AlB2PAs2 [Imm2] by r2SCAN -> formation energy -0.2 eV per atom
Zn3La5 [P4/mmm], neutral interstitial Zn, periodic cell with 32 atoms by r2SCAN -> density of states within about 0.4 eV of the Fermi level 0.969 states/eV per atom
Ga5CuO8 [F-43m], O-site S (next to 4 Ga), site fraction 1/16 by r2SCAN -> lattice constant a 8.439 Å, mean distance from the doped site to its 4 nearest neighbours 2.308 Å, change in volume per atom 4.077 %
Cd2Hg2ZnTe5 [I-4m2] by r2SCAN+D3(BJ)-ATM -> calculated band gap 0.4 eV